Calculated properties

ZrC (space group No. 225), Os diffusing by the vacancy mechanism, on C's site, paired with a vacancy of C / r²SCAN (remark: this method missed its lab check) / activation energy for diffusion with a frozen-in vacancy concentration 1.66 eV
bare 4H-SiC(11-20), C atom (in CH3; bonded to 3 H, and to C of the surface) of reacted InMe3 (split into CH3In (on C and Si), CH3 (on Si) and CH3 (on C)), coverage 0.93 per nm² / PBEsol ΔSCF on r²SCAN+rVV10 geometries (remark: its lab check passed, but had no case like this; other products may be lower) / C 1s core-level binding energy (CLBE, from the surface's pre-adsorption vacuum level, aligned to one measured peak) 289.93 eV / C 1s BE shift from the substrate signal 1.83 eV